Computed values

1. 4H-silicon carbide, complex formed by a Mg-for-Si substitution and interstitial F, 4H, q = 0, Cs symmetry: RPBE at r2SCAN's lattice bond length F-C (at the defect) 1.457 Å, bond length Mg-F (at the defect) 1.793 Å